| crystal | symmetry | case | theory | remark | result |
|---|---|---|---|---|---|
| 3C-carborundum | F-43m, no. 216 | (110) surface plane, slab thickness 14.0 Å, H-passivated | RPBE+D3 | - | electron affinity 3.30 eV |
| Fe | Fm-3m | neutral Fe interstitial, 27-atom cell | DFT-PBEsol | doubtful | largest shift of a host atom 0.923 Å |
| orthorhombic WNb2 | Fmmm, no. 69 | (001) surface plane, 13.7 Å thick layer | DFT-PBEsol | - | density of states within about 0.2 eV of the Fermi level 0.917 states/eV per atom |
| marcasite-type ruthenium ditelluride | - | (100) surface plane, 10.7 Å thick layer | DFT-PBE | - | mean distance to the nearest neighbour 2.586 Å; distance between the film's outermost nuclei 10.27 Å; shortest distance between two atoms 2.522 Å |
| K3TaNb2O9 | Cm | N substituting for O (site 6 of 6), 5.56% N | DFT-r2SCAN | - | lattice constant a 5.680 Å; lattice constant b 5.686 Å; lattice constant c 12.10 Å; mean distance from the doped site to its 2 nearest neighbours 2.057 Å; change in volume per atom 0.840 % |
| L21 AlCo2V | - | neutral Co-site vacancy, 32-atom supercell, referenced to the pure elements | r²SCAN+rVV10 | doubtful: it includes the strain energy of another functional's geometry | formation energy 2.11 eV |
| rhombohedral ZrHf2CN | R3m, no. 160 | (11-20) surface plane, 6.5 Å thick layer | DFT-r2SCAN | - | surface energy 2.71 J/m² |
| orthorhombic SnSiO4 | Cmmm, no. 65 | neutral Sn on the Si site, +1% biaxial strain in the (001) plane ({001} in the parent tetragonal cell), 24-atom supercell, referenced to the pure elements | DFT-PBE | doubtful: it includes the strain energy of another functional's geometry | formation energy 3.38 eV |
| tetragonal Mg4TeSSe2 | I-42m, no. 121 | - | r²SCAN+rVV10 | - | volume 26.7 Å³ per atom |
| cubic AgAuTa6 | Pm-3, no. 200 | Ag-site Cu, 1 out of 4 | DFT-PBEsol | - | lattice constant a 5.168 Å; mean distance from the doped site to its 12 nearest neighbours 2.821 Å; change in volume per atom -0.681 % |
| cubic TiSnSrBaO6 | F-43m, no. 216 | - | DFT-PBE | - | volume 13.4 Å³ per atom |
| germanium(II) selenide | - | freestanding sheet | PW91 | - | electron affinity 3.63 eV |
| monoclinic Al5Co | P2/m, no. 10 | (001) surface plane, 13.0 Å thick layer | DFT-PBE | - | work function 4.09 eV |
| cubic MoOSe | P2_13, no. 198 | Mo-site In, 12.5% In doping | DFT-PBEsol | - | density of states within about 0.4 eV of the Fermi level 0.722 states/eV per atom |
| monoclinic Sc3GaYN5 | Cm, no. 8 | - | DFT (LDA) | - | theoretical band gap 0.50 eV |
| Ti2V2CN | C2/m | (100) surface, 6.8 Å film | DFT-PBEsol | - | magnetic moment 0.16 μB per atom |